Computed values

Task: estimate the DFT-r2SCAN result for BeCaFP in R-3m, no. 166.
Answer: magnetization M 0.00 μB/atom